Computed values

Cs2LiSb (F-43m, #216) / PBEsol / conduction-band effective mass: 0.16 m0
Ba2Se3S (P1, #1) / mBEEF (remark: doubtful) / conduction-band effective mass: 0.24 m0
NaCu3SSe (P3m1, #156) / HSE03 / conduction-band effective mass: 0.37 m0
AgHg2GaS4 (I-42m, #121) / r²SCAN+SOC / conduction-band effective mass: 0.09 m0
Sc2Se2Te (Immm) / WC / conduction-band effective mass: 0.55 m0
Ga2TeS (R3m, #160) / HSE06+D3(BJ) / conduction-band effective mass: 0.17 m0
LuScS2BrCl (Pmm2, #25) / TASK / conduction-band effective mass: 1.26 m0
BaCu2TiO3Se (P1, #1) / r2SCAN / conduction-band effective mass: 1.86 m0
NaHgPS4 (I-4, #82) / LDA / conduction-band effective mass: 0.39 m0
ScGaAl2N4 (P-42m, #111) / AM05 / conduction-band effective mass: 0.30 m0
HfRhBi (F-43m) / r2SCAN / conduction-band effective mass: 0.16 m0
SrMg5N2Sb2 (I4/mmm, #139) / PBEsol (remark: doubtful: the gap is so narrow that the bands may be inverted) / conduction-band effective mass: 0.06 m0